First-principles data

2H-WSe2 (P63/mmc) with Br on 6.25% of the Se sites (2.0×10²¹ cm⁻³), bulk layered crystal, periodic array of neutral dopants, at the undoped r2SCAN+rVV10 lattice, no spin-orbit coupling
functional: LAK on r2SCAN+rVV10 geometries
remark: the same calculation in HSE06 missed its lab check; the band is ill-defined at some k-points; the mass is rough, as the band is strongly mixed; the sampled k-points may miss some valleys
m*_opt (electrons): 0.709 m_e
unscreened plasma energy ħω_p: 1.98 eV

BAs (F-43m) with C on 6.25% of the B sites (2.3×10²¹ cm⁻³), periodic array of neutral dopants, at the undoped r2SCAN lattice, no spin-orbit coupling
functional: LAK on r2SCAN geometries
remark: the same calculation in HSE06 missed its lab check; the band is ill-defined at some k-points; the mass is rough, as the band is strongly mixed
m*_opt (electrons): 0.469 m_e
unscreened plasma energy ħω_p: 2.59 eV

Se-substituted InSb (F-43m, 1.56% Se occupancy on the Sb site, 2.3×10²⁰ cm⁻³), periodic dopant array, charge state q = 0, cell fixed to the undoped r2SCAN+rVV10 lattice, no SOC
functional: TASK on r2SCAN geometries
remark: the same calculation in HSE06 missed its lab check; the sampled k-points may miss some valleys
m*_opt (electrons): 0.179 m_e
unscreened plasma energy ħω_p: 1.32 eV